Computed values

Compound; Symmetry; System; Method; Remark; Result
gas-phase reaction LaCp2(OSiMe3) → LaCp2 + OSiMe3; -; -; a collision-limit estimate on ωB97M(2)//PBE0-D3(BJ); not checked against measurements; "log10 of an upper bound on the high-pressure rate constant in s⁻¹ at 200 °C -42.5; log10 of an upper bound on the high-pressure rate constant in s⁻¹ at 300 °C -31.9; log10 of an upper bound on the high-pressure rate constant in s⁻¹ at 400 °C -24.4"
SiO₂(101) (α-cristobalite, 4.9 single SiOH/nm²); -; "reaction O-H* + Ru(EtCp)2 → O-Ru(EtCp)* + EtCpH (Ru(EtCp)2 = bis(ethylcyclopentadienyl)ruthenium) at a full inhibitor layer of (dimethylamino)trimethylsilane (bound by SiMe3(NMe2) + H* → SiC3H9* + C2H7N; 2.5 per nm²), slab cell with a surface area of 1.63 nm²"; ωB97M-V//r2SCAN+rVV10; not checked against measurements; "final-state energy with products adsorbed, relative to reactants at infinite separation 2.40 eV; reaction energy to the fully separated products, referenced to the separated reactants 2.46 eV"
monoclinic HfO2; P21/c; La on Hf's site next to a vacancy of O, on the O site with 3 Hf neighbours at a mean 2.08 Å, net spin 1 μB at charge 0 and 0 μB at charge -1; HSE; "the host also self-traps holes; such values missed their lab check"; emission bandwidth at 0 K for hole capture by a center of charge -1 0.48 eV
GaAs (gallium(III) arsenide); -; W incorporated on the Ga sublattice (W(Ga)), defect charge +1, spin moment 2 μ_B, concentration 1·10²⁰ cm⁻³, neglecting scattering by free electrons and holes; r2SCAN + T-matrix and Boltzmann transport; "this method missed its lab check on dopants that give free carriers; the defect's scattering is probably a little low; leaves out scattering by the defect's spin or reorientation"; "mean inverse phonon lifetime at 0.5 THz from defect-induced force-constant changes alone 0.014 ns⁻¹; mean inverse phonon lifetime at 1 THz from defect-induced force-constant changes alone 0.30 ns⁻¹; mean inverse phonon lifetime at 1.5 THz from defect-induced force-constant changes alone 2.3 ns⁻¹; mean inverse phonon lifetime at 2 THz from defect-induced force-constant changes alone 14 ns⁻¹; mean inverse phonon lifetime at 3 THz from defect-induced force-constant changes alone 21 ns⁻¹; mean inverse phonon lifetime at 4 THz from defect-induced force-constant changes alone 4.6 ns⁻¹"
amorphous silicon oxycarbide with 9% C and no H (modelled as Si42C10O64); -; reaction Si-C + HF → Si-F + H-C of one molecule with one Si-C bond, at one 1.89 Å bond picked as typical, with the attacked Si bonded to 2 O and 2 C, and the leaving C to 4 Si at angles of 82°, 112° and 120° to the bond; r2SCAN+rVV10; the glass is a bond-switching model; "ΔE_ZPE (free gas + empty glass → pre-reactive complex) 0.07 eV; zero-point energy correction to the transition-state energy relative to the free gas and the empty glass -0.04 eV; ΔE_ZPE for the reaction (starting from the free gas and the empty glass) 0.14 eV"
CH₃NCH* → CH₃N* + CH* on Al/Sc-terminated Al₃Sc(111); -; -; RPBE//rev-vdW-DF2; not checked against measurements; reaction energy with each species adsorbed separately -0.42 eV
Cl/Si₀.₅Ge₀.₅(100)-(2×1) (two Cl per dimer, one on each atom); -; SiH4 adsorbed, slab cell with a surface area of 1.22 nm²; transition-state theory on optB88-vdW//r2SCAN+rVV10; "not checked against measurements; one random arrangement of the alloy"; "Arrhenius activation energy of molecular desorption at 250 °C 0.08 eV; log10 of the rate coefficient for molecular desorption in s⁻¹ at 150 °C 12.1; log10 of the rate coefficient for molecular desorption in s⁻¹ at 250 °C 12.3; log10 of the rate coefficient for molecular desorption in s⁻¹ at 350 °C 12.4; log10 of the rate coefficient for molecular desorption in s⁻¹ at 450 °C 12.4"
sinoite (disilicon dinitride oxide); -; vacancy–H defect pair (Vac(O)–Hᵢ), charge -2, spin 1/2, about C1 symmetry, nucleus: N with 3 Si at 1.68 to 1.89 Å, 1.89 Å from the atom with the most spin; r2SCAN on HSE06 geometries; in a test radical the isotropic part was over 25% off the all-electron value; "isotropic hyperfine parameter A_iso of ¹⁴N 27.1 MHz; axial part b of the ¹⁴N hyperfine interaction (A∥ = a_iso + 2b) 1.91 MHz"
NiRhP; P4/nmm; r2SCAN structure; r²SCAN; -; "G/A (ballistic) across (001) 0.224 ×10¹⁵ S/m²; G/A (ballistic) across (100) 0.255 ×10¹⁵ S/m²; G/A (ballistic) across (110) 0.244 ×10¹⁵ S/m²; G/A (ballistic) across (101) 0.242 ×10¹⁵ S/m²; G/A (ballistic) across (111) 0.241 ×10¹⁵ S/m²"
P-doped (112̄1)[11̄00] symmetric tilt GB in hcp Ru; -; one impurity atom per 0.84 nm²; r²SCAN; "only its sign was checked against measurements; the host has moments that may be an artifact"; "change in ideal work of separation per segregant atom, Rice-Wang thermodynamic model, segregant at its most favourable site on either fracture surface (negative if embrittling) -2.23 eV; areal change in separation energy caused by the solute, for the most favorable site on either fracture surface -0.43 J/m2"
dissociative electron ionisation of an isolated HfOCl₂ molecule giving neutral HfOCl, Cl⁺ and 2 outgoing electrons; -; -; CCSD(T)//ωB97X-D3(BJ); not checked against measurements; thermodynamic threshold energy at 0 K 17.85 eV
3C-SiC; F-43m; interstitial Si, 3C polytype, charge +1, spin 1/2, about Cs symmetry, nucleus: Si with 4 C at 1.80 to 1.93 Å and 1 Si at 2.32 Å, 2.32 Å from the atom with the most spin; HSE; "this charge is never the stable one; the state is in doubt; the isotropic part lacks core polarization"; "eigenvalue of A(²⁹Si) closest to zero -40.8 MHz; ²⁹Si principal hyperfine coupling constant (intermediate in magnitude) -41.4 MHz; ²⁹Si HF tensor principal value A_ii (largest in magnitude) -42.1 MHz"
aqueous-phase Si–O bond scission by HF + H₃O⁺ in the SiO₂ model cluster Si(OH)F₂-OSi(OH)₃; -; 3 more waters included explicitly, 1 mol dm⁻³ etchant with its components already associated, proceeds associatively; LC-ωPBE-D3(BJ)/SMD//B3LYP-D4; this method missed its lab check; Gibbs free energy of the product complex relative to the separated reactants at 25 °C 29.4 kJ/mol
monoclinic Hf₀.₅Zr₀.₅O₂, space group P21/c; -; coherent with the (011) plane of the polar phase at +2% biaxial strain, in its own most stable orientation, one SQS supercell (Hf₁₆Zr₁₆O₆₄); GGA-PBEsol; not checked against measurements; "shortest pseudocubic lattice parameter 4.905 Å; middle pseudocubic lattice parameter 5.029 Å; longest pseudocubic axis 5.347 Å"
HfCp(NMe2)3 adsorbed on bare TiN(100); -; non-dissociative adsorption, θ = 0.86 nm⁻²; r2SCAN+rVV10; -; "length of the shortest adsorbate-to-surface Hf-N bond 2.31 Å; length of the shortest adsorbate-to-surface N-Ti bond 2.27 Å; largest change in hafnium-nitrogen bond length on adsorption 0.255 Å; largest change in hafnium-carbon bond length on adsorption 0.137 Å; largest change in carbon-nitrogen bond length on adsorption 0.023 Å"
a-InGaZnO₄ slab with 6.9 surface OH per nm²; -; "reaction O-H* + Hf(NMe2)4 → O-Hf(NMe2)3* + HNMe2 (Hf(NMe2)4 = tetrakis(dimethylamido)hafnium) at a full inhibitor layer of (dimethylamino)trimethylsilane (bound by SiMe3(NMe2) + H* → SiC3H9* + C2H7N; 3.4 per nm²), slab cell with a surface area of 1.16 nm²"; HSE06-D3(BJ)//r2SCAN+rVV10; "not checked against measurements; a surface atom is drawn up, over an unknown barrier; one patch of a glass that a learned potential made; the slab has a lower form"; "final-state energy with products adsorbed, relative to reactants at infinite separation 0.89 eV; reaction energy to the fully separated products, referenced to the separated reactants 0.64 eV"
uncovered (111) face of copper; -; N atom (bonded to 2 C and Si, and to Cu of the surface) of intact adsorbed SiMe3(NMe2), at a coverage of 1.14/nm²; PBEsol ΔSCF on r2SCAN+rVV10 geometries; "its lab check passed, but had no case like this; the hole is probably overscreened in this small cell"; N 1s XPS peak position on a Fermi-referenced binding-energy scale calibrated with one measured line 399.06 eV
SiF₂ on a free-standing MoS₂ monolayer; -; non-dissociative adsorption, θ = 0.72 nm⁻²; RPBE-D3//r2SCAN+rVV10; not checked against measurements; E_ads (negative for stable adsorption) -0.36 eV
the reaction Mo(CO)4* → Mo(CO)3* + CO* on Si-terminated tetragonal MoSi2(112); -; -; rev-vdW-DF2; this method missed its lab check; forward activation barrier from the adsorbed reactant 0.97 eV
Si(110), H-capped at every top Si atom, with Br in place of 7.2 H per nm²; -; reaction H(surface) + 1/2 Br2(g) → Br(surface) + 1/2 H2(g), A = 1.25 nm² per surface cell; rev-vdW-DF2//r2SCAN+rVV10; "r2SCAN+rVV10 missed its lab check on metals; a rebuilt layer, which a real surface needn't reach"; mean differential reaction energy over the range from zero to this coverage -1.15 eV
monoclinic ZrO2; P21/c; Rh on Zr's site, net spin 1 μB at charge -2 and 0 μB at charge -3; HISS; "one charge is never the lowest (negative U); such barriers missed their lab check, and real ones can be far lower"; "classical barrier to electron trapping by the defect in charge state -2, from configuration-coordinate curves 0.04 eV; electron capture barrier from Marcus theory (initial charge state -2) 0.03 eV"
Mo; Im-3m; vacancy of Mo; RPBE; the same calculation in PBEsol missed its lab check; "relaxation volume -5.9 Å^3; slope of the defect formation energy versus biaxial strain in the (110) plane (tensile positive) 102 meV/%; strain derivative of the defect formation energy under uniaxial tension along [100] 46 meV/%"
isolated neutral Ag–I atom pair; -; lowest-lying state found, central collision (b = 0), energy in the centre-of-mass frame; scalar-relativistic LDA; not checked against measurements; "classical turning point at 1000 eV 0.724 Å; classical turning point at 3000 eV 0.523 Å"
reaction of the silicon oxynitride model cluster Si(NHSiH₃)₂(OH)-OSiH₃ with aqueous F⁻ to break the Si–O bond; -; with 3 extra explicit water molecules and 1 M etchant, via an associative route; ωB97M-V/SMD//B3LYP-D4; this method missed its lab check; "electronic energy ΔE of the prereaction complex referenced to the free reactants -52.0 kJ/mol; electronic energy ΔE of the first TS (formation of the silicon-fluorine bond) with the isolated reactants as zero -31.1 kJ/mol; relative electronic energy of the adduct intermediate (separated reactants set to zero) -70.1 kJ/mol; electronic energy of the second saddle point (Si-O breaking) relative to the separated-reactant asymptote -6.5 kJ/mol; electronic energy of the post-reaction complex with respect to the separated reactants -28.2 kJ/mol"
reaction Mo(NH₂)₃(g) + e⁻ → Mo(NH₂)₂(g) + NH₂⁺(g) + 2e⁻; -; -; B2GP-PLYP-D3(BJ)//ωB97X-D3(BJ); not checked against measurements; thermodynamic threshold energy at 0 K 14.69 eV
clean (110) facet of W; -; "reaction ZrCl4 → ZrCl3* + Cl* at a full inhibitor layer of (dimethylamino)trimethylsilane (bound by SiMe3(NMe2) → SiC5H14N* + ½ H2; 2.0 per nm²), less one molecule per cell,, 1.48 nm² slab cell, gas phase at 10 Pa"; transition-state theory on rev-vdW-DF2//r2SCAN+rVV10; "not checked against measurements; the product can fall back, so it assumes a further step that takes 1 s; with estimated vibrations"; "log10 of the net turnover frequency in s⁻¹ at 150 °C, neglecting competing reactions -4.1; log10 of the net turnover frequency in s⁻¹ at 250 °C, neglecting competing reactions -3.3; log10 of the net turnover frequency in s⁻¹ at 350 °C, neglecting competing reactions -2.8"
first transition state in the aqueous cleavage of the Si-O bond of Si(OH)3-OSO2OH (a cluster model of SiO2 in sulfuric acid) by OH⁻; -; "3 further explicit waters, etchant at 1 mol/L, associative path; at this point: Si-O forms"; ωB97M-V/SMD//B3LYP-D4; -; "Wiberg bond index (WBI) for the Si-O bond to the departing group 0.58; IAO net charge q(Si) of the central atom 1.89 e; net atomic charge of the leaving O from IAO population analysis -0.95 e; Wiberg bond index of the forming Si–O bond 0.20"
oxygen atom at a regular site near the amorphous Al₂O₃/amorphous InGaZn₄O₇ interface; -; 6.7 Å into the amorphous InGaZn4O7 from interface 2, total charge +1, reaction: O-H → H on another O, sought towards the channel's middle; r²SCAN; "one path at one site in one model; not checked against measurements"; E_TS − E_IS 0.88 eV
amorphous-state AlOF; -; reaction Al(acac)3* → Al vacancy + Al(acac)3(g) at a top Al atom (originally bonded to 4 F and 2 O), restructured surface, 1.39 nm² supercell; ωB97M-V//r2SCAN+rVV10; "not checked against measurements; a state may be metastable; crowded by its periodic images; one site of one small amorphous model"; energy required for desorption of the etch product 3.32 eV
CdTe; F-43m; Ca on Cd's site at the intrinsic stacking fault on (111), charge 0; r²SCAN; -; "net atomic charge of Ca from Bader analysis, site nearest the fault plane 1.47 e; distance between calcium and its closest atom, for Ca on the site nearest the fault plane 3.018 Å; Q_Bader(Ca), far from the fault 1.47 e; Ca nearest-neighbour distance far from the fault plane 3.017 Å; ΔV_rel at a site remote from the fault plane 16.9 Å^3"
dissociative electron attachment to gas-phase BF₂(OH) forming OH⁻ and BF₂; -; -; PBE0-D3(BJ)//ωB97X-D3(BJ); not checked against measurements; thermodynamic threshold energy at 0 K 4.69 eV
Cl-covered Ge(001)-2×1; -; neutral Ga atom on Ge's site, 1.28 nm² cell; rev-vdW-DF2//r2SCAN+rVV10; r2SCAN+rVV10 missed its lab check; "surface-layer segregation energy, referenced to the ninth layer, negative if favourable -0.21 eV; segregation energy from the ninth to the second atomic layer, negative if favourable 0.09 eV; energy change on moving the atom from the ninth to the third layer, between dimer rows -0.11 eV; E_seg, 9th → 3rd layer, under a dimer row (negative if favorable) 0.19 eV; E_seg, 9th → 4th layer, between dimer rows (negative if favorable) -0.06 eV; energy change on moving the atom from the ninth to the fourth layer, beneath a dimer row 0.11 eV"